Relaxed structures from a DFT study of the ligand transfer F* + HCl → Cl* + HF, which hands Cl to a top Sc atom (originally bonded to 6 F) on ScF3(100) at its sixfold site

They can include metastable forms and reference structures, such as a clean host or a free molecule. Learned potentials proposed many of the starting structures, and made any amorphous part.

A slab (ClF90HSc30), relaxed in r2SCAN+rVV10 with the first 35 atoms held:
122
Lattice="12.7155 0 0 0 12.7155 0 0 0 25" pbc="T T F"
F 8.837 1.39 6.002
F 1.21 3.934 6.002
F 6.298 6.477 6
F 11.379 9.02 6.001
F 3.749 11.561 6.002
Sc 8.912 1.263 7.825
Sc 1.282 3.806 7.824
Sc 6.368 6.349 7.822
Sc 11.455 8.892 7.823
Sc 3.825 11.435 7.824
F 10.866 0.598 7.906
F 0.639 1.844 7.917
F 3.237 3.141 7.907
F 5.725 4.387 7.916
F 8.323 5.684 7.906
F 10.812 6.931 7.918
F 0.694 8.227 7.902
F 3.183 9.474 7.919
F 5.78 10.771 7.905
F 8.268 12.017 7.918
F 4.487 0.663 8.087
F 6.963 1.904 8.101
F 9.573 3.205 8.089
F 12.049 4.447 8.099
F 1.943 5.748 8.091
F 4.419 6.989 8.096
F 7.029 8.292 8.088
F 9.506 9.533 8.1
F 12.117 10.835 8.087
F 1.877 12.076 8.102
Sc 0.005 0.001 8.293
Sc 5.091 2.544 8.293
Sc 10.177 5.087 8.293
Sc 2.548 7.63 8.292
Sc 7.634 10.173 8.293
F 8.992 1.154 10.009
F 1.35 3.69 9.973
F 6.422 6.221 9.969
F 11.531 8.794 9.969
F 3.917 11.314 9.975
F 12.594 0.16 10.201
F 5 2.68 10.207
F 10.094 5.22 10.204
F 2.465 7.763 10.209
F 7.528 10.323 10.205
Sc 1.284 3.809 11.925
Sc 6.366 6.35 11.923
F 6.998 8.262 11.94
Sc 11.447 8.893 11.922
Sc 3.821 11.439 11.926
F 1.904 12.078 11.878
F 4.458 0.634 12.013
Sc 8.909 1.26 11.992
F 6.989 1.906 11.972
F 9.567 3.177 12.026
F 12.089 4.452 11.976
F 1.919 5.722 12.016
F 4.447 6.993 11.996
F 9.536 9.536 11.969
F 12.095 10.81 12.01
F 0.647 1.904 12.198
F 3.178 3.173 12.209
F 5.723 4.455 12.209
F 8.264 5.713 12.208
F 10.817 7 12.163
F 0.633 8.265 12.211
F 3.183 9.542 12.203
F 8.274 12.062 12.212
Sc 0.017 12.708 12.225
F 10.826 0.616 12.279
Sc 5.1 2.536 12.271
Sc 10.183 5.078 12.263
Sc 2.549 7.626 12.271
Sc 7.63 10.157 12.264
F 5.709 10.806 12.264
F 8.775 1.406 14.014
F 1.191 3.918 13.997
F 6.297 6.525 13.986
F 11.358 9.034 13.994
F 3.609 11.611 13.995
F 5.139 2.428 14.224
F 10.303 5.058 14.209
F 2.595 7.525 14.227
F 7.688 9.915 14.201
F 0.298 12.534 14.191
F 10.871 0.599 15.685
Sc 1.287 3.818 15.91
Sc 6.364 6.371 15.902
Sc 11.425 8.892 15.907
Sc 3.787 11.461 15.903
F 8.286 12.051 15.878
Sc 8.934 1.235 16.002
F 5.644 10.795 16.019
F 9.572 3.137 16.094
F 3.147 3.171 16.098
F 5.75 4.492 16.116
F 8.235 5.729 16.084
F 10.843 7.024 16.133
F 0.587 8.275 16.124
F 3.157 9.591 16.115
F 0.687 1.903 16.164
Sc 12.71 12.704 16.189
F 4.422 0.579 16.275
F 7.048 1.858 16.276
F 12.151 4.394 16.297
Sc 10.178 5.056 16.349
F 1.904 5.663 16.273
F 4.497 6.974 16.262
F 6.985 8.204 16.33
F 9.593 9.514 16.318
Sc 7.619 10.181 16.33
F 12.1 10.764 16.264
Sc 5.122 2.535 16.369
Sc 2.545 7.629 16.37
F 1.923 12.065 16.445
F 12.085 0.239 18.086
F 7.509 10.405 18.14
F 4.988 2.659 18.189
F 10.113 5.149 18.174
F 2.493 7.75 18.195
H 10.988 0.529 18.279
Cl 9.499 0.913 18.446

A slab (ClF90HSc30), relaxed in r2SCAN+rVV10 with the first 35 atoms held:
122
Lattice="12.7155 0 0 0 12.7155 0 0 0 25" pbc="T T F"
F 8.837 1.39 6.002
F 1.21 3.934 6.002
F 6.298 6.477 6
F 11.379 9.02 6.001
F 3.749 11.561 6.002
Sc 8.912 1.263 7.825
Sc 1.282 3.806 7.824
Sc 6.368 6.349 7.822
Sc 11.455 8.892 7.823
Sc 3.825 11.435 7.824
F 10.866 0.598 7.906
F 0.639 1.844 7.917
F 3.237 3.141 7.907
F 5.725 4.387 7.916
F 8.323 5.684 7.906
F 10.812 6.931 7.918
F 0.694 8.227 7.902
F 3.183 9.474 7.919
F 5.78 10.771 7.905
F 8.268 12.017 7.918
F 4.487 0.663 8.087
F 6.963 1.904 8.101
F 9.573 3.205 8.089
F 12.049 4.447 8.099
F 1.943 5.748 8.091
F 4.419 6.989 8.096
F 7.029 8.292 8.088
F 9.506 9.533 8.1
F 12.117 10.835 8.087
F 1.877 12.076 8.102
Sc 0.005 0.001 8.293
Sc 5.091 2.544 8.293
Sc 10.177 5.087 8.293
Sc 2.548 7.63 8.292
Sc 7.634 10.173 8.293
F 8.982 1.161 9.977
F 1.364 3.751 9.976
F 6.446 6.23 9.97
F 11.53 8.846 10.007
F 3.877 11.344 9.973
F 12.603 0.057 10.207
F 5.012 2.673 10.21
F 10.084 5.175 10.207
F 2.455 7.73 10.208
F 7.555 10.313 10.204
Sc 8.905 1.266 11.929
Sc 1.278 3.811 11.931
Sc 6.366 6.353 11.924
F 4.434 6.928 11.938
Sc 3.824 11.439 11.927
F 4.392 0.66 12.019
F 0.709 1.882 12.026
F 6.974 1.85 12
F 9.491 3.193 12.032
F 12.062 4.387 12.01
F 6.95 8.284 11.993
Sc 11.455 8.889 11.993
F 9.519 9.498 12.01
F 1.883 12.019 12.009
F 1.856 5.733 12.107
F 10.875 6.957 12.106
Sc 0.009 0.007 12.239
F 10.828 0.688 12.216
F 3.197 3.239 12.224
F 5.787 4.432 12.2
F 8.279 5.77 12.222
F 0.674 8.321 12.222
F 3.252 9.521 12.167
F 12.045 10.836 12.167
F 5.737 10.873 12.181
F 8.327 12.068 12.187
Sc 5.091 2.54 12.274
Sc 10.178 5.082 12.276
Sc 2.562 7.625 12.272
Sc 7.637 10.168 12.264
F 8.843 1.379 14
F 1.134 3.734 14.013
F 6.253 6.5 13.988
F 11.327 8.849 14.016
F 3.731 11.548 14.002
F 0.167 0.226 14.213
F 5.155 2.413 14.229
F 10.244 5.005 14.231
F 2.754 7.529 14.213
F 7.602 10.091 14.211
F 12.114 10.851 15.722
Sc 8.896 1.289 15.914
Sc 1.251 3.78 15.931
Sc 6.345 6.368 15.905
F 0.656 8.254 15.896
Sc 3.826 11.435 15.916
Sc 11.476 8.918 16.008
F 3.119 3.126 16.096
F 5.735 4.477 16.097
F 8.214 5.723 16.119
F 9.571 9.544 16.109
F 5.685 10.819 16.131
F 8.31 12.125 16.112
F 10.802 0.666 16.187
F 9.535 3.129 16.238
F 1.908 5.622 16.183
F 10.85 7.025 16.195
F 3.199 9.578 16.187
Sc 0.005 12.688 16.218
F 4.437 0.57 16.292
F 7.046 1.876 16.301
F 12.122 4.394 16.284
F 4.503 6.955 16.338
Sc 2.533 7.608 16.345
F 6.983 8.21 16.272
F 1.945 12.08 16.292
F 0.645 1.907 16.438
Sc 5.085 2.537 16.37
Sc 10.173 5.108 16.385
Sc 7.656 10.165 16.354
F 12.465 12.052 18.11
F 4.999 2.666 18.193
F 10.091 5.096 18.21
F 2.374 7.65 18.164
F 7.626 10.298 18.179
H 12.17 10.95 18.298
Cl 11.785 9.462 18.459

A slab (ClF89Sc30), relaxed in r2SCAN+rVV10 with the first 35 atoms held:
120
Lattice="12.7155 0 0 0 12.7155 0 0 0 25" pbc="T T F"
F 8.837 1.39 6.002
F 1.21 3.934 6.002
F 6.298 6.477 6
F 11.379 9.02 6.001
F 3.749 11.561 6.002
Sc 8.912 1.263 7.825
Sc 1.282 3.806 7.824
Sc 6.368 6.349 7.822
Sc 11.455 8.892 7.823
Sc 3.825 11.435 7.824
F 10.866 0.598 7.906
F 0.639 1.844 7.917
F 3.237 3.141 7.907
F 5.725 4.387 7.916
F 8.323 5.684 7.906
F 10.812 6.931 7.918
F 0.694 8.227 7.902
F 3.183 9.474 7.919
F 5.78 10.771 7.905
F 8.268 12.017 7.918
F 4.487 0.663 8.087
F 6.963 1.904 8.101
F 9.573 3.205 8.089
F 12.049 4.447 8.099
F 1.943 5.748 8.091
F 4.419 6.989 8.096
F 7.029 8.292 8.088
F 9.506 9.533 8.1
F 12.117 10.835 8.087
F 1.877 12.076 8.102
Sc 0.005 0.001 8.293
Sc 5.091 2.544 8.293
Sc 10.177 5.087 8.293
Sc 2.548 7.63 8.292
Sc 7.634 10.173 8.293
F 8.988 1.146 9.974
F 1.35 3.692 9.975
F 6.436 6.238 9.974
F 11.525 8.779 9.971
F 3.9 11.324 9.974
F 12.627 0.142 10.207
F 5.003 2.681 10.207
F 10.097 5.224 10.208
F 2.467 7.764 10.207
F 7.55 10.31 10.208
Sc 8.912 1.264 11.927
Sc 1.284 3.807 11.929
Sc 6.37 6.35 11.928
Sc 11.454 8.891 11.925
Sc 3.826 11.436 11.928
F 4.464 0.634 12.011
F 6.995 1.903 11.964
F 9.553 3.177 11.993
F 12.084 4.446 11.983
F 1.922 5.722 12.005
F 4.454 6.989 11.983
F 7.008 8.265 12.005
F 9.539 9.532 11.976
F 12.093 10.807 12.002
F 1.91 12.077 11.964
F 10.811 0.63 12.237
F 0.649 1.906 12.198
F 3.182 3.173 12.217
F 5.737 4.45 12.196
F 8.268 5.717 12.221
F 10.821 6.991 12.196
F 0.638 8.26 12.216
F 3.192 9.536 12.19
F 5.725 10.804 12.224
F 8.28 12.08 12.199
Sc 5.1 2.536 12.27
Sc 10.185 5.076 12.272
Sc 2.556 7.622 12.272
Sc 7.641 10.165 12.272
Sc 0.013 12.707 12.264
F 8.79 1.429 13.986
F 1.192 3.95 13.993
F 6.275 6.497 13.992
F 11.355 9.028 13.986
F 3.719 11.571 13.994
F 5.175 2.426 14.222
F 10.261 4.95 14.225
F 2.629 7.522 14.226
F 7.721 10.056 14.226
F 0.13 12.58 14.218
Sc 8.917 1.275 15.897
Sc 1.282 3.811 15.907
Sc 6.369 6.362 15.908
Sc 11.45 8.9 15.902
Sc 3.818 11.448 15.91
F 10.801 0.626 15.952
F 0.676 1.919 16.072
F 3.152 3.169 16.098
F 5.76 4.483 16.114
F 8.24 5.709 16.074
F 10.857 7.014 16.093
F 0.608 8.272 16.092
F 3.213 9.57 16.143
F 5.693 10.807 16.076
F 8.318 12.112 16.124
F 12.097 10.755 16.212
F 4.466 0.573 16.268
F 7.065 1.879 16.287
F 9.566 3.105 16.3
F 12.15 4.41 16.318
F 1.922 5.657 16.255
F 4.517 6.969 16.305
F 7.016 8.203 16.275
F 9.604 9.502 16.311
F 1.961 12.056 16.299
Sc 0.006 12.706 16.334
Sc 5.107 2.535 16.372
Sc 10.19 5.075 16.376
Sc 2.555 7.62 16.377
Sc 7.645 10.17 16.375
F 5.037 2.653 18.193
F 10.08 5.236 18.192
F 2.434 7.707 18.197
F 7.548 10.304 18.193
Cl 12.483 0.14 18.626

A slab (ClF90HSc30), relaxed in r2SCAN+rVV10 with the first 35 atoms held:
122
Lattice="12.7155 0 0 0 12.7155 0 0 0 25" pbc="T T F"
F 8.837 1.39 6.002
F 1.21 3.934 6.002
F 6.298 6.477 6
F 11.379 9.02 6.001
F 3.749 11.561 6.002
Sc 8.912 1.263 7.825
Sc 1.282 3.806 7.824
Sc 6.368 6.349 7.822
Sc 11.455 8.892 7.823
Sc 3.825 11.435 7.824
F 10.866 0.598 7.906
F 0.639 1.844 7.917
F 3.237 3.141 7.907
F 5.725 4.387 7.916
F 8.323 5.684 7.906
F 10.812 6.931 7.918
F 0.694 8.227 7.902
F 3.183 9.474 7.919
F 5.78 10.771 7.905
F 8.268 12.017 7.918
F 4.487 0.663 8.087
F 6.963 1.904 8.101
F 9.573 3.205 8.089
F 12.049 4.447 8.099
F 1.943 5.748 8.091
F 4.419 6.989 8.096
F 7.029 8.292 8.088
F 9.506 9.533 8.1
F 12.117 10.835 8.087
F 1.877 12.076 8.102
Sc 0.005 0.001 8.293
Sc 5.091 2.544 8.293
Sc 10.177 5.087 8.293
Sc 2.548 7.63 8.292
Sc 7.634 10.173 8.293
F 8.956 1.134 10.003
F 1.326 3.687 9.972
F 6.417 6.207 9.974
F 11.515 8.768 9.97
F 3.902 11.314 9.973
F 12.65 0.15 10.206
F 5.033 2.697 10.206
F 10.106 5.246 10.206
F 2.477 7.774 10.207
F 7.56 10.362 10.201
Sc 1.275 3.805 11.926
Sc 6.368 6.351 11.926
F 6.989 8.272 11.88
Sc 11.453 8.885 11.922
Sc 3.823 11.437 11.924
F 4.448 0.639 11.988
Sc 8.907 1.262 11.981
F 6.978 1.882 12.022
F 9.536 3.187 11.952
F 12.074 4.434 12.001
F 1.903 5.728 11.981
F 4.447 6.973 12.005
F 9.53 9.517 11.984
F 12.082 10.802 11.969
F 1.909 12.061 11.967
F 10.819 0.624 12.215
F 0.655 1.9 12.228
F 3.179 3.188 12.161
F 5.745 4.456 12.245
F 8.266 5.733 12.216
F 10.827 6.987 12.211
F 0.638 8.269 12.213
F 3.202 9.533 12.204
Sc 7.633 10.155 12.231
F 5.728 10.81 12.218
Sc 5.09 2.539 12.267
Sc 10.176 5.069 12.27
Sc 2.551 7.619 12.268
F 8.283 12.056 12.272
Sc 0.009 12.699 12.261
F 8.877 1.495 14.002
F 1.239 3.979 13.989
F 6.333 6.61 13.999
F 11.364 9.047 13.989
F 3.757 11.585 13.996
F 5.037 2.445 14.217
F 10.239 4.953 14.225
F 2.613 7.512 14.223
F 7.608 9.797 14.183
F 0.131 12.496 14.206
F 8.237 12.016 15.544
F 10.794 0.561 15.901
Sc 1.27 3.803 15.903
Sc 6.375 6.4 15.91
Sc 11.443 8.881 15.899
Sc 3.799 11.459 15.91
Sc 8.89 1.209 15.969
F 0.656 1.906 15.959
F 7.002 1.864 16.112
F 5.738 4.528 16.07
F 8.233 5.742 16.092
F 10.833 7.007 16.094
F 0.596 8.255 16.092
F 3.202 9.575 16.113
F 5.684 10.774 16.145
F 3.124 3.164 16.185
Sc 7.644 10.197 16.189
F 4.45 0.571 16.305
F 9.538 3.082 16.299
F 12.137 4.396 16.308
F 1.912 5.657 16.266
F 4.521 7.005 16.278
F 9.559 9.49 16.259
F 12.069 10.73 16.289
F 1.944 12.041 16.274
Sc 12.696 12.703 16.309
Sc 5.102 2.553 16.355
Sc 10.17 5.034 16.371
Sc 2.549 7.619 16.365
F 7.005 8.253 16.449
F 8.713 0.439 17.9
F 7.878 10.998 17.972
H 8.339 12.182 18.011
F 5.139 2.683 18.178
F 10.092 5.242 18.185
F 2.488 7.743 18.188
Cl 12.57 0.277 18.598

A slab (ClF90HSc30), relaxed in r2SCAN+rVV10 with the first 35 atoms held:
122
Lattice="12.7155 0 0 0 12.7155 0 0 0 25" pbc="T T F"
F 8.837 1.39 6.002
F 1.21 3.934 6.002
F 6.298 6.477 6
F 11.379 9.02 6.001
F 3.749 11.561 6.002
Sc 8.912 1.263 7.825
Sc 1.282 3.806 7.824
Sc 6.368 6.349 7.822
Sc 11.455 8.892 7.823
Sc 3.825 11.435 7.824
F 10.866 0.598 7.906
F 0.639 1.844 7.917
F 3.237 3.141 7.907
F 5.725 4.387 7.916
F 8.323 5.684 7.906
F 10.812 6.931 7.918
F 0.694 8.227 7.902
F 3.183 9.474 7.919
F 5.78 10.771 7.905
F 8.268 12.017 7.918
F 4.487 0.663 8.087
F 6.963 1.904 8.101
F 9.573 3.205 8.089
F 12.049 4.447 8.099
F 1.943 5.748 8.091
F 4.419 6.989 8.096
F 7.029 8.292 8.088
F 9.506 9.533 8.1
F 12.117 10.835 8.087
F 1.877 12.076 8.102
Sc 0.005 0.001 8.293
Sc 5.091 2.544 8.293
Sc 10.177 5.087 8.293
Sc 2.548 7.63 8.292
Sc 7.634 10.173 8.293
F 8.907 1.183 10.003
F 1.283 3.709 9.975
F 6.41 6.224 9.974
F 11.519 8.79 9.972
F 3.872 11.328 9.973
F 12.711 0.131 10.207
F 5.112 2.668 10.207
F 10.127 5.208 10.209
F 2.477 7.764 10.209
F 7.558 10.303 10.205
Sc 1.272 3.808 11.931
Sc 6.359 6.351 11.927
Sc 11.447 8.897 11.926
Sc 3.82 11.435 11.926
F 4.451 0.642 11.989
Sc 8.908 1.264 11.985
F 3.184 3.194 12.024
F 9.512 3.198 12.022
F 1.883 5.732 12.008
F 4.436 6.966 12.01
F 6.977 8.265 11.978
F 9.529 9.521 11.996
F 12.084 10.811 12
F 1.906 12.066 12.044
F 10.826 0.638 12.083
F 12.075 4.425 12.08
F 0.661 1.906 12.234
F 6.976 1.891 12.177
Sc 5.076 2.541 12.246
F 5.742 4.443 12.225
F 8.262 5.74 12.188
F 10.83 6.994 12.168
F 0.637 8.278 12.206
F 3.197 9.534 12.204
F 5.719 10.81 12.188
F 8.269 12.068 12.208
Sc 10.171 5.084 12.273
Sc 2.542 7.623 12.273
Sc 7.631 10.161 12.269
Sc 0.001 12.711 12.27
F 9.054 1.321 14.012
F 1.402 3.907 14.014
F 6.303 6.479 14.001
F 11.373 9.024 13.996
F 3.79 11.588 13.992
F 4.766 2.538 14.208
F 10.236 5.063 14.224
F 2.6 7.523 14.229
F 7.652 9.978 14.215
F 12.683 12.595 14.231
F 6.937 1.91 15.586
Sc 1.314 3.794 15.932
Sc 6.365 6.37 15.916
Sc 11.436 8.91 15.914
Sc 3.792 11.448 15.903
Sc 8.852 1.281 15.986
F 0.69 1.912 15.997
F 8.254 12.084 15.977
F 9.513 3.165 16.15
F 8.221 5.718 16.147
F 10.849 7.03 16.147
F 0.598 8.278 16.124
F 3.198 9.573 16.128
F 5.661 10.823 16.11
F 10.753 0.641 16.201
Sc 5.122 2.517 16.222
F 12.171 4.396 16.244
F 5.706 4.476 16.166
F 1.919 12.043 16.159
F 4.409 0.604 16.305
F 1.928 5.653 16.265
F 4.502 6.958 16.273
F 6.974 8.204 16.307
F 9.578 9.5 16.282
F 12.062 10.764 16.289
Sc 12.684 0.007 16.351
F 3.173 3.166 16.446
Sc 10.195 5.071 16.362
Sc 2.544 7.622 16.374
Sc 7.624 10.182 16.356
F 8.093 1.466 17.926
H 7.122 1.836 18.038
F 5.931 2.296 18.001
F 10.156 5.147 18.188
F 2.503 7.711 18.199
F 7.555 10.337 18.176
Cl 0.126 0.214 18.649

A slab (ClF89Sc30), relaxed in r2SCAN+rVV10 with the first 35 atoms held:
120
Lattice="12.7155 0 0 0 12.7155 0 0 0 25" pbc="T T F"
F 8.837 1.39 6.002
F 1.21 3.934 6.002
F 6.298 6.477 6
F 11.379 9.02 6.001
F 3.749 11.561 6.002
Sc 8.912 1.263 7.825
Sc 1.282 3.806 7.824
Sc 6.368 6.349 7.822
Sc 11.455 8.892 7.823
Sc 3.825 11.435 7.824
F 10.866 0.598 7.906
F 0.639 1.844 7.917
F 3.237 3.141 7.907
F 5.725 4.387 7.916
F 8.323 5.684 7.906
F 10.812 6.931 7.918
F 0.694 8.227 7.902
F 3.183 9.474 7.919
F 5.78 10.771 7.905
F 8.268 12.017 7.918
F 4.487 0.663 8.087
F 6.963 1.904 8.101
F 9.573 3.205 8.089
F 12.049 4.447 8.099
F 1.943 5.748 8.091
F 4.419 6.989 8.096
F 7.029 8.292 8.088
F 9.506 9.533 8.1
F 12.117 10.835 8.087
F 1.877 12.076 8.102
Sc 0.005 0.001 8.293
Sc 5.091 2.544 8.293
Sc 10.177 5.087 8.293
Sc 2.548 7.63 8.292
Sc 7.634 10.173 8.293
F 8.99 1.144 9.974
F 1.349 3.691 9.974
F 6.43 6.24 9.973
F 11.522 8.78 9.972
F 3.903 11.32 9.974
F 12.621 0.143 10.207
F 5.003 2.683 10.206
F 10.101 5.222 10.208
F 2.473 7.768 10.208
F 7.545 10.311 10.208
Sc 8.912 1.263 11.927
Sc 1.285 3.807 11.928
Sc 6.369 6.349 11.928
Sc 11.452 8.891 11.926
Sc 3.825 11.436 11.928
F 4.465 0.634 12.002
F 6.995 1.902 11.959
F 9.555 3.175 11.992
F 12.085 4.446 11.987
F 1.923 5.722 11.995
F 4.453 6.989 11.997
F 7.006 8.265 12.003
F 9.537 9.53 11.976
F 12.089 10.808 12.004
F 1.908 12.075 11.951
F 10.81 0.629 12.244
F 0.648 1.907 12.198
F 3.182 3.171 12.216
F 5.735 4.45 12.197
F 8.269 5.715 12.208
F 10.82 6.99 12.199
F 0.637 8.261 12.208
F 3.192 9.536 12.201
F 5.723 10.804 12.232
F 8.279 12.079 12.197
Sc 5.1 2.534 12.268
Sc 10.184 5.075 12.272
Sc 2.552 7.622 12.273
Sc 7.64 10.165 12.272
Sc 0.013 12.707 12.263
F 8.781 1.43 13.985
F 1.203 3.96 13.992
F 6.293 6.491 13.991
F 11.36 9.027 13.989
F 3.705 11.588 13.992
F 5.174 2.419 14.22
F 10.248 4.943 14.224
F 2.602 7.513 14.228
F 7.728 10.055 14.226
F 0.143 12.578 14.217
F 10.804 0.628 15.925
Sc 8.918 1.271 15.896
Sc 1.284 3.811 15.907
Sc 6.368 6.358 15.907
Sc 11.445 8.898 15.905
Sc 3.814 11.447 15.905
F 0.684 1.917 16.063
F 3.155 3.169 16.094
F 5.756 4.479 16.108
F 8.236 5.702 16.093
F 10.845 7.012 16.076
F 0.599 8.264 16.127
F 3.207 9.568 16.117
F 5.69 10.804 16.062
F 8.324 12.107 16.128
F 12.093 10.756 16.207
F 4.461 0.57 16.274
F 7.063 1.869 16.284
F 9.561 3.101 16.31
F 12.146 4.402 16.3
F 1.917 5.655 16.281
F 4.513 6.963 16.278
F 7.01 8.2 16.275
F 9.601 9.501 16.321
F 1.957 12.052 16.313
Sc 0.006 12.708 16.329
Sc 5.108 2.531 16.371
Sc 10.189 5.071 16.375
Sc 2.553 7.62 16.379
Sc 7.64 10.167 16.375
F 5.036 2.658 18.191
F 10.115 5.241 18.191
F 2.496 7.733 18.2
F 7.518 10.3 18.191
Cl 12.449 0.17 18.617
